Simulation summary

Task: estimate the PBEsol ΔSCF on r2SCAN+rVV10 geometries result for a C atom (in C4H10AlO; bonded to 3 H and C; one of 2 alike) of reacted AlMe2(OiPr) (split into C4H10AlO (on Al and O) and CH3 (on Al)) on bare α-Al2O3(0001) (coverage 0.73 per nm²) (remark: not checked against measurements; other products may be lower).
Answer: C 1s core-level shift (CLS) referenced to the C atom with 3 H and one C as neighbors in an isolated AlMe2(OiPr) molecule -0.24 eV

Task: estimate the HSE06 ΔSCF on r2SCAN+rVV10 geometries result for a C atom (in C9H24HfN3; bonded to 3 H and C; one of 3 alike) of the adsorbed product of the step O-H* + Hf(NEtMe)4 → O-Hf(NEtMe)3* + HNEtMe on (OH + H)/Ge(100)-(2×1) (one pair per dimer, all OH on one side of the row) (at a coverage of 0.78/nm²) (remark: not checked against measurements; the product may have lower forms).
Answer: C 1s BE shift referenced to C attached to 3 H and one C in TEMAHf vapor -0.46 eV

Task: estimate the PBEsol ΔSCF on r2SCAN+rVV10 geometries result for a C atom (in C2H5S; bonded to 2 H, C and S) of reacted EtSH (split into C2H5S (on Al) and H (on N)) on bare AlN(10-10) (coverage 1.08 per nm²) (remark: not checked against measurements; other products may be lower).
Answer: core-level C 1s binding-energy shift (relative to C bonded to 2 H, C and S in gaseous EtSH) -1.72 eV

Q: What does RPBE ΔSCF on r2SCAN+rVV10 geometries give for a C atom (in C9H15Pt; bonded to 3 H and Pt; one of 3 alike) of the adsorbed product of the step Pt(MeCp)Me3 → C9H15Pt* + H* (Pt(MeCp)Me3 dissociates at a C-H bond of the ring's methyl) on Ru(0001)-p(2×2)-O (θ = 1/4, hcp sites) (at a coverage of 0.99/nm²) (remark: not checked against measurements; the product may have lower forms; a charge-transfer final state, so the main line may lie higher)?
A: The C 1s photoemission binding-energy shift ΔE_b from the C site bonded to 3 H and Pt in the gas-phase MeCpPtMe3 precursor, corrected by adding the surface's pre-adsorption work function is -0.19 eV.

Task: estimate the HSE06 ΔSCF on r2SCAN+rVV10 geometries result for a C atom (in C2H9N2Si; bonded to 3 H and Si; one of 2 alike) of the adsorbed product of the step O-SiMe2(NMe2)* + N2H4 → O-SiMe2(NHNH2)* + HNMe2 (earlier: SiMe2(NMe2)2 binds at O-H and loses NMe2 as HNMe2) on α-cristobalite SiO2(101) slab with single (Q3) silanols at a coverage of 4.9 nm⁻² (at a coverage of 0.61/nm²) (remark: not checked against measurements; the product may have lower forms).
Answer: C 1s XPS chemical shift vs. C bonded to 3 H and one Si in gas-phase BDMADMS 0.50 eV

Task: estimate the r2SCAN ΔSCF on r2SCAN+rVV10 geometries result for a C atom (in C8H10O2Ru; bonded to 2 H, C and Ru; one of 2 alike) of the adsorbed product of the step Ru(dmbd)(CO)3 → Ru(dmbd)(CO)2* + CO* (dmbd = 2,3-dimethylbutadiene) on bare Mo(110) (coverage 0.89 per nm²) (remark: not checked against measurements; the product may have lower forms).
Answer: core-level C 1s binding-energy shift (relative to C bonded to 2 H, C and Ru in gaseous Ru(dmbd)(CO)3, after adding the adsorbate-free surface's work function) -1.61 eV, initial-state part of the C 1s shift (relative to C bonded to 2 H, C and Ru in gaseous Ru(dmbd)(CO)3, after adding the adsorbate-free surface's work function) 0.44 eV and final-state (screening) part of the C 1s shift (relative to C bonded to 2 H, C and Ru in gaseous Ru(dmbd)(CO)3, after adding the adsorbate-free surface's work function) -2.05 eV

Task: estimate the HSE06 ΔSCF on r2SCAN+rVV10 geometries result for a C atom (in C2H3O2; bonded to 3 H and C) of reacted acetic acid (split into C2H3O2 (on Hf) and H (on O)) on bare (-111) surface of monoclinic HfO2 (at a coverage of 0.76/nm²) (remark: not checked against measurements; other products may be lower).
Answer: C 1s core-level shift (CLS) from the line of C with bonds to 3 H and to C in gas-phase AcOH -1.05 eV

Q: What does HSE06 ΔSCF give for a C atom (bonded to 4 Si at 1.85 to 1.90 Å; 3.2 Å from the defect's centre; 1.4 Å into the 4H-SiC from the interface at the Si face (0001) of 4H-SiC) at Si on C's site (charge 0; 1.1 Å into the 4H-SiC from the interface at the Si face (0001) of 4H-SiC) in a stack of 4H-SiC/SiO2 heterostructure formed on the polar faces (remark: atoms' shifts narrowly missed their lab check; one small model of the interface)?
A: The ΔE_B(C 1s) relative to the mean E_B inside the 4H-SiC without the defect is -0.07 eV.

Q: What does RPBE ΔSCF on r2SCAN+rVV10 geometries give for a C atom (in C8H10O2Ru; bonded to 3 C and Ru; one of 2 alike) of the adsorbed product of the step Ru(dmbd)(CO)3 → Ru(dmbd)(CO)2* + CO* (dmbd = 2,3-dimethylbutadiene) on bare Co(0001) (coverage 1.19 per nm²) (remark: not checked against measurements; the product may have lower forms; a charge-transfer final state, so the main line may lie higher)?
A: The core-level C 1s binding-energy shift (relative to C bonded to 3 C and Ru in gaseous Ru(dmbd)(CO)3, after adding the adsorbate-free surface's work function) is -1.50 eV.

Q: What does PBEsol ΔSCF on r2SCAN+rVV10 geometries give for a C atom (bonded to H, C and N, and to Ru of the surface; one of 2 alike) of intact adsorbed pyrrole on clean (110)-oriented RuAl surface (at a coverage of 1.00/nm²) (remark: not checked against measurements)?
A: The core-level C 1s binding-energy shift (relative to C bonded to H, N and C in gaseous pyrrole, after adding the adsorbate-free surface's work function) is -1.00 eV.

Task: estimate the PBEsol ΔSCF on r2SCAN+rVV10 geometries result for a C atom (in C2H3O2; bonded to 3 H and C) of reacted acetic acid (split into C2H3O2 (on Ga) and H (on O)) on adsorbate-free β-Ga2O3(010) (at a coverage of 0.73/nm²) (remark: not checked against measurements; the surface is metastable, as it has a lower form; other products may be lower).
Answer: C 1s core-level shift (CLS) from the line of C with bonds to 3 H and to C in gas-phase AcOH -0.02 eV

Task: estimate the r2SCAN ΔSCF on r2SCAN+rVV10 geometries result for a C atom (bonded to 3 H and N; one of 6 alike) of intact adsorbed HfCp(NMe2)3 on pristine Ir(111) (at a coverage of 0.98/nm²) (remark: not checked against measurements).
Answer: ΔBE(C 1s) vs. C bonded to 3 H and N in HfCp(NMe2)3(g) (adsorbate-free surface work function added) 0.12 eV, initial-state part of the C 1s shift (relative to C bonded to 3 H and N in gaseous HfCp(NMe2)3, after adding the adsorbate-free surface's work function) 2.51 eV and final-state (screening) part of the C 1s shift (relative to C bonded to 3 H and N in gaseous HfCp(NMe2)3, after adding the adsorbate-free surface's work function) -2.39 eV